First-principles data

Calculations on a neutral Xe(i) center in Pd5Al3 (space group P63/mcm) (Al-rich environment, 32 atoms per supercell) with r2SCAN yield a defect formation energy of 7.00 eV.

With LDA, we obtain for the (100) face of Co2Ni (space group I4/mmm) (film thickness 4.9 Å) a calculated band gap of 0.00 eV.

Calculations on the (11-20) face of Zr2Ni3CuGa2 (space group P3m1) (film thickness 10.2 Å) with r2SCAN yield a work function of 4.36 eV.

With MS0, we obtain for AuCu3 (space group Pmmm) a density of states within about 0.2 eV of the Fermi level of 0.297 states/eV per atom and a mean Fermi velocity of 9.353 10⁵ m/s.

Calculations on a Ge(In) center in a sheet of InS (substituted fraction x = 1/18) with HSE06 yield an ionization energy of 4.73 eV.

Calculations on Ba2BiSbO6 (space group C2/m) with MACE-MPA-0 (machine-learned potential) yield an energy of formation of -2.20 eV/atom.

Calculations on BaAu5 (space group P6/mmm) with HSE06 (remark: doubtful: it includes the strain energy of another functional's geometry) yield an energy of formation of -0.30 eV/atom.

With r2SCAN+rVV10, we obtain for the (100) face of Na3CrO4 (space group I-42m) (film thickness 5.0 Å) (remark: doubtful: it includes the strain energy of another functional's geometry) a surface energy of 0.74 J/m2.

Calculations on the (001) face of RbSbO2 (space group C2/c) (film thickness 9.3 Å) with r2SCAN yield a calculated band gap of 2.53 eV.

With r2SCAN, we obtain for Ba6Zn6Ge3SnSi2 (space group P-62m) a density of states within about 0.4 eV of the Fermi level of 0.293 states/eV per atom and an energy of mixing from Ba2Zn2GeSn and Ba2Zn2GeSi in the P-6m2 structure of -2.611 meV/atom.

Calculations on ScMnGe (space group I4/mmm) with r2SCAN yield a net moment of 1.26 μB/atom.

With GAM, we obtain for an As(Si) center (8-fold site) in Hf5Si4 (space group P63/mcm) (12.5% As doping) a density of states within about 0.4 eV of the Fermi level of 0.395 states/eV per atom.